First-principles data

| Compound | Space group | System | Functional | Remark | Pairwise interaction energy ΔE_int (positive = repulsive) [eV] |
|---|---|---|---|---|---|
| AlGa₅InSb₇ | Cm | dopants close together | CAM-B3LYP+SOC | doubtful: it includes the strain energy of another functional's geometry | -0.024 |
| Bi6O3GeS5 | Cm | far pair | LDA | doubtful: it includes the strain energy of another functional's geometry | -1.138 |